transition-state theory on r²SCAN+rVV10 gives the reaction Hf(NMe2)4 → Hf(NMe2)3* + NMe2* (Hf(NMe2)4 = tetrakis(dimethylamido)hafnium) at a full inhibitor layer of acetic acid (bound by AcOH → C2H3O2* + ½ H2; 7.4 per nm²) on bare tungsten(110) (1.48 nm² slab cell, gas phase at 10 Pa) (remark: not checked against measurements; from a constrained structure, not a true saddle; the inhibitors move aside, over an unknown barrier; with estimated vibrations) a log10 of the frequency factor for reaction of the adsorbed molecule in s⁻¹ at 250 °C of 8.2 and a base-10 logarithm of the unimolecular rate constant from the adsorbed state in s⁻¹ at 250 °C of -51.3. transition-state theory on r²SCAN+rVV10 gives the reaction Ru(PhEt)(Et-chd·H)* + H2 → RuH(PhEt)(Et-chd·H)* + H* (with that H on an atom that held the fragment) on methylated amorphous SiO2 (a model of SiOCH), with 2.8 Si-CH3 and 1.4 OH per nm², carrying the product of O-H* + Ru(PhEt)(Et-chd) → O-Ru(PhEt)(Et-chd·H)* (1.45 nm² slab cell, gas phase at 10 Pa) (remark: not checked against measurements; a lower path may exist; one patch of a glass that a learned potential made; the slab may have a lower form) a log10 of the frequency factor for reaction of the adsorbed molecule in s⁻¹ at 250 °C of 9.7 and a base-10 logarithm of the unimolecular rate constant from the adsorbed state in s⁻¹ at 250 °C of -1.6. transition-state theory on r²SCAN+rVV10 predicts that the reaction [C2H3O2]* + Ru(EtCp)2 → EtCp* + [C2H3O2]Ru(EtCp) (Ru(EtCp)2 = bis(ethylcyclopentadienyl)ruthenium) at a full inhibitor layer of acetic acid (bound by AcOH + NH2* → C2H3O2* + NH3; 4.3 per nm²) on NH2/NH-terminated amorphous Si3N4 (4.3 NH2/nm², 4.3 NH/nm²) (1.16 nm² slab cell, gas phase at 10 Pa) (remark: not checked against measurements; from a constrained structure, not a true saddle; its edge-sharing tetrahedra may be unusually reactive; one patch of a glass that a learned potential made; the slab has a lower form; with estimated vibrations) has a log10 of the frequency factor for reaction of the adsorbed molecule in s⁻¹ at 250 °C of 12.9 and a base-10 logarithm of the unimolecular rate constant from the adsorbed state in s⁻¹ at 250 °C of -43.7. transition-state theory on r²SCAN+rVV10 gives the reaction GaCl3 → GaCl2* + Cl* at a full inhibitor layer of aniline (bound by aniline → C6H6N* + ½ H2; 2.6 per nm²), less one molecule per cell, on bare molybdenum(110) (1.54 nm² slab cell, gas phase at 10 Pa) (remark: not checked against measurements; from a constrained structure, not a true saddle; the top may be a constrained point on the way into the layer; with estimated vibrations) a log10 of the frequency factor for reaction of the adsorbed molecule in s⁻¹ at 250 °C of 13.5 and a base-10 logarithm of the unimolecular rate constant from the adsorbed state in s⁻¹ at 250 °C of 2.5. transition-state theory on r²SCAN+rVV10 predicts that the reaction MoCl5 → MoCl4* + Cl* at a full inhibitor layer of 3-hexyne (bound by hexyne + H* → C6H11*; 2.7 per nm²) on amorphous TiO2 with 4.1 OH per nm² (1.46 nm² cell, gas at 10 Pa) (remark: not checked against measurements; from a constrained structure, not a true saddle; one patch of a glass that a learned potential made; with estimated vibrations) has a log10 of the frequency factor for reaction of the adsorbed molecule in s⁻¹ at 400 °C of 13.2 and a base-10 logarithm of the unimolecular rate constant from the adsorbed state in s⁻¹ at 400 °C of 7.2. transition-state theory on r²SCAN+rVV10 predicts that the reaction HfCp(NMe2)3 → Hf(C5H5)(NMe2)2* + NMe2* (HfCp(NMe2)3 = (cyclopentadienyl)tris(dimethylamido)hafnium) at a full inhibitor layer of hexafluoroacetylacetone (enol) (bound by Hhfac → C5HO2F6* + ½ H2; 2.7 per nm²) on bare copper(111) (1.48 nm² slab cell, gas phase at 10 Pa) (remark: not checked against measurements; from a constrained structure, not a true saddle; the inhibitors move aside, over an unknown barrier; with estimated vibrations) has a log10 of the frequency factor for reaction of the adsorbed molecule in s⁻¹ at 250 °C of 9.8 and a base-10 logarithm of the unimolecular rate constant from the adsorbed state in s⁻¹ at 250 °C of -15.6. transition-state theory on r²SCAN+rVV10 gives the reaction [C4H10O3Si]H* + MoO2Cl2 → [C4H10O3Si]MoO2Cl* + HCl at a full inhibitor layer of butyltrihydroxysilane (bound by Si(nBu)(OH)3 + OH* → SiC4H11O3* + H2O; 3.6 per nm²), less one molecule per cell, on amorphous Al2O3 surface with an OH density of 7.2 nm⁻² (1.11 nm² slab cell, gas phase at 10 Pa) (remark: not checked against measurements; an unconfirmed saddle; one patch of a glass that a learned potential made; the reference layer relaxed to a lower form; the slab has a lower form; with estimated vibrations) a log10 of the frequency factor for reaction of the adsorbed molecule in s⁻¹ at 400 °C of 13.2 and a base-10 logarithm of the unimolecular rate constant from the adsorbed state in s⁻¹ at 400 °C of 6.1. transition-state theory on r²SCAN+rVV10 gives the reaction Ru(dmbd)(CO)3 → C9H9O3Ru* + H* (by C-H scission; Ru(dmbd)(CO)3 = tricarbonyl(2,3-dimethylbutadiene)ruthenium) at a full inhibitor layer of pyridine (bound by pyridine → pyridine*; 2.5 per nm²) on bare Ru(0001) (1.57 nm² cell, gas at 10 Pa) (remark: not checked against measurements; with estimated vibrations) a log10 of the frequency factor for reaction of the adsorbed molecule in s⁻¹ at 250 °C of 11.7 and a base-10 logarithm of the unimolecular rate constant from the adsorbed state in s⁻¹ at 250 °C of -5.8. transition-state theory on r²SCAN+rVV10 predicts that the reaction butanal → butanal* (bound by its C and its O) on amorphous HfO2 surface with an OH density of 6.7 nm⁻² (1.19 nm² slab cell, gas phase at 10 Pa) (remark: this method missed its lab check on sticking probabilities; one patch of a glass that a learned potential made; with estimated vibrations) has a log10 of the frequency factor for reaction of the adsorbed molecule in s⁻¹ at 250 °C of 12.2 and a base-10 logarithm of the unimolecular rate constant from the adsorbed state in s⁻¹ at 250 °C of 8.6. transition-state theory on r²SCAN+rVV10 predicts that the reaction O-H* + MoCl5 → O-MoCl4* + HCl at a full inhibitor layer of butylphosphonic acid (bound by BuPO3H2 + OH* → PC4H10O3* + H2O; 1.4 per nm²) on amorphous WO3 with 4.1 OH per nm² (a model of tungsten's native oxide) (1.46 nm² cell, gas at 10 Pa) (remark: not checked against measurements; from a constrained structure, not a true saddle; one patch of a glass that a learned potential made; the products lie above the transition state; with estimated vibrations) has a log10 of the frequency factor for reaction of the adsorbed molecule in s⁻¹ at 400 °C of 13.2 and a base-10 logarithm of the unimolecular rate constant from the adsorbed state in s⁻¹ at 400 °C of 5.2. transition-state theory on r²SCAN+rVV10 predicts that the reaction MoCp2H2 → C10H11Mo* + H* (by C-H scission, with the H going to the surface's N; MoCp2H2 = bis(cyclopentadienyl)dihydridomolybdenum) on clean TiN(100) surface (1.16 nm² slab cell, gas phase at 10 Pa) (remark: this method missed its lab check on sticking probabilities; a higher saddle may lie on the way; crowded by its periodic images; the adsorbed molecule has a nearly broken bond; with estimated vibrations) has a log10 of the frequency factor for reaction of the adsorbed molecule in s⁻¹ at 250 °C of 13.2 and a base-10 logarithm of the unimolecular rate constant from the adsorbed state in s⁻¹ at 250 °C of 1.3. transition-state theory on r²SCAN+rVV10 predicts that the reaction Ru(tmm)(CO)3 → Ru(tmm)(CO)2* + CO (Ru(tmm)(CO)3 = tricarbonyl(trimethylenemethane)ruthenium) at a full inhibitor layer of bis(dimethylamino)dimethylsilane (bound by SiMe2(NMe2)2 + H* → SiC4H12N* + C2H7N; 3.1 per nm²), less one molecule per cell, on amorphous Ta2O5 surface with an OH density of 4.7 nm⁻² (1.27 nm² slab cell, gas phase at 10 Pa) (remark: not checked against measurements; one patch of a glass that a learned potential made; other bonds change too; the slab has a lower form; with estimated vibrations) has a log10 of the frequency factor for reaction of the adsorbed molecule in s⁻¹ at 250 °C of 12.8 and a base-10 logarithm of the unimolecular rate constant from the adsorbed state in s⁻¹ at 250 °C of -4.7.